First-principles data

crystal; case; theory; remark; energy change on adsorption of the intact molecule (negative if bound) [eV]
amorphous SiO2 with 4.1×10¹⁴ OH/cm²; trichloro(propyl)silane adsorbed, 1.45 nm² supercell; r²SCAN+rVV10; "not checked against measurements; one patch of a glass that a learned potential made; the slab has a lower form"; -0.82
amorphous Si3N4 with 4.3 NH2 and 4.3 NH per 100 Å² of surface; trichloro(cyclopentadienyl)hafnium adsorbed, 1.16 nm² supercell; HSE06-D3(BJ)//r²SCAN+rVV10; "not checked against measurements; one patch of a glass that a learned potential made; the slab has a lower form"; -1.71
bare Ru(0001) slab; "bis(ethylcyclopentadienyl)ruthenium adsorbed on a full inhibitor layer of 3-hexyne (bound by hexyne → C6H9* + ½ H2; 3.2 per nm²), 1.57 nm² supercell"; rev-vdW-DF2//r²SCAN+rVV10; not checked against measurements; -0.66
bare W(110) slab; tris(dimethylamino)silane adsorbed, 1.13 nm² supercell; r²SCAN+rVV10; -; -2.29